gas-phase dissociative electron attachment e⁻ + WO2Me → WO2 + CH3⁻ | B2GP-PLYP-D3(BJ)//ωB97X-D3(BJ) (remark: not checked against measurements) | thermochemical threshold at 0 K: 3.44 eV
polar orthorhombic (Pca21) Hf0.5Zr0.5O2 with Y on 6.25% of the cation sites and compensating vacancies on 1.56% of the O sites, stress-free, one quasi-random Hf15Zr15Y2O63 cell, uniform polarization reversal with the polar and spacer layers swapping roles | r2SCAN (remark: not checked against measurements) | polarization reversal barrier: 48.1 meV per formula unit | relative energy of the reversed state (initial state = 0, dopants not redistributed): 16.0 meV per formula unit | half of the polarisation reversal 2P_s along the c-axis: 46.6 μC cm⁻²
anatase TiO2 [I41/amd], Co on Ti's site, in its lowest form at each charge | DD-r2SCAN (remark: the supercell may bias an open shell's anisotropy; not checked against measurements) | biaxial strain coefficient of the formation energy ((001) plane, tensile strain positive) in charge state -2, Fermi energy at the valence-band maximum: -172 meV/% | dE^f/dε under [100] uniaxial tension, charge state -2, E_F = E_V: -69 meV/%
H* + RuF2* → HF* + RuF* on Ru/Si-terminated CsCl-type RuSi(110) | optB88-vdW//rev-vdW-DF2 (remark: this method puts whole depositions too far uphill) | energy of reaction with all species adsorbed separately: 0.10 eV
alpha-Al2O3, substitutional hafnium on the aluminum site (Hf_Al), neutral spin-1/2 defects at 1×10²⁰ cm⁻³, direction-averaged | PBEsol (partly with r2SCAN force constants) + T-matrix and Boltzmann transport (remark: the same calculation in r2SCAN missed its lab check; leaves out scattering by the defect's spin or reorientation; may not be converged in the phonon mesh; the force constants are rough; sensitive to a small gap between the defect's levels) | κ_L (300 K, defect mass perturbation only): 26.1 W m-1 K-1 | lattice thermal conductivity at 300 K with defect scattering from force-constant changes only: 32.5 W m-1 K-1
gaseous HfMeCl2, name: dichloro(methyl)hafnium | ωB97X-D3(BJ) | distance between the hafnium and carbon atoms: 2.199 Å | centre-to-ligand Hf–Cl distance: 2.343 Å | smallest ∠(C–Hf–Cl): 115 degrees | widest angle at hafnium between Hf–C and Hf–Cl bonds: 116 degrees | Cl–Hf–Cl angle: 129 degrees
the gas-phase ion-pair formation e⁻ + AlHFCl → AlFCl⁺ + H⁻ + e⁻ | PBE0-D3(BJ)//ωB97X-D3(BJ) (remark: not checked against measurements) | thermochemical threshold at 0 K: 11.13 eV
cubic AlNi [Pm-3m, cubic], step running along the [1-11] direction on the (110) facet, obtained from the unreconstructed stepped (4 3 -1) surface with single-layer steps and 8.2 Å terraces | r2SCAN+rVV10 on rescaled PBEsol geometries (remark: such dipoles came out smaller than the few measured ones) | step-edge dipole p_step per unit cell along the step (positive if the work function drops): 0.187 D
gas-phase dissociative electron attachment e⁻ + AlMe2Ph → AlMe2 + Ph⁻ | PBE0-D3(BJ)//ωB97X-D3(BJ) (remark: not checked against measurements) | thermochemical threshold at 0 K: 2.93 eV
gaseous AlMe2(NHMe)⁺, doublet, cation of: dimethyl(methylamido)aluminium | ωB97X-D3(BJ) | ZPVE: 3.384 eV
amorphous In-Ga-Zn-O (In:Ga:Zn = 2:1:2), O atom (bonded to 3 In at 2.05 to 2.10 Å), quenched, defect-free, sample ID 3 | r2SCAN (remark: such values missed their lab check; a learned potential made the glass) | ¹⁷O C_Q: 6.68 MHz | asymmetry η_Q of the quadrupole coupling tensor: 0.11
first intermediate in the aqueous cleavage of the Si-N bond of Si(OH)3-N(SiH3)2 (a cluster model of silicon nitride) by two HF, 3 further explicit waters, etchant at 1 mol/L, its parts already together, associative path; at this point: adduct | ωB97M-V/SMD//B3LYP-D4 | Wiberg bond index (WBI) for the Si-N bond to the departing group: 0.70 | charge of the central Si in Knizia's intrinsic atomic orbital scheme: 1.88 e | IAO atomic charge on the departing N atom: -1.33 e | Si-F WBO (newly formed bond): 0.47